Calculated properties

Formula & Space group & Theory & Result \\
\hline
Ba2Rh2Al & R-3m, No. 166 & r2SCAN & crystal density 5.157 g/cm³; mean nearest-neighbour distance 2.813 Å; lattice parameter a 4.337 Å; cell length c 30.09 Å; average Al-site bond length (6 nearest neighbors) 2.573 Å \\
InGeSb & P6_3mc, No. 186 & HSE06 & near-Fermi-level density of states (DOS, window half-width ≈ 0.2 eV) 0.359 states/eV per atom; Hill-averaged shear modulus G_H 20.79 GPa; Young's modulus E in the Hill approximation 51.53 GPa; elastic tensor component C11 64.36 GPa; elastic tensor component C12 31.88 GPa; elastic tensor component C13 16.21 GPa \\